We ran PBE+D3(BJ) on Sn2S3Se in Cm and found that its total energy with respect to the Cm configuration with 33% unlike-atom pairs is 4.834 meV atom⁻¹.
When monoclinic Sn4S5Se3 in Cm (Cm order with 54% unlike pairs) is calculated with MACE-MPA-0 (machine-learned potential) (remark: doubtful: it includes the strain energy of another functional's geometry), the total energy with respect to the Cm configuration with 33% unlike-atom pairs is -2.609 meV atom⁻¹.
We ran revPBE on monoclinic Ga3AlN4 in Cm (Cm order with 42% unlike pairs) (remark: doubtful: it includes the strain energy of another functional's geometry) and found that its total energy with respect to the Cm configuration with 33% unlike-atom pairs is -2.163 meV atom⁻¹.
We ran SevenNet-l3i5 (machine-learned potential) on Hf4Se5Te3 in Cm (Cm order with 46% unlike pairs) (remark: doubtful: it includes the strain energy of another functional's geometry) and found that its total energy with respect to the Cm configuration with 33% unlike-atom pairs is -14.08 meV atom⁻¹.